formula & case & theory & remark & d$_{min}$(Cs–X), X = any neighbouring atom [Å] \\
\hline
additional Cs atom in F-doped silica glass (SiOF) with 7% F & total cell charge +1, mean over cells of the lowest-energy site & DFT-r2SCAN & this method missed its lab check; the glass is a bond-switching model & 3.03 \\